When BaSrAg2Au2Sn2Se8 (P2) is calculated with LDA (remark: doubtful: it includes the strain energy of another functional's geometry), the energy of mixing from BaAgAuSnSe4 and SrAgAuSnSe4 in the C2 structure is -2.290 meV/atom.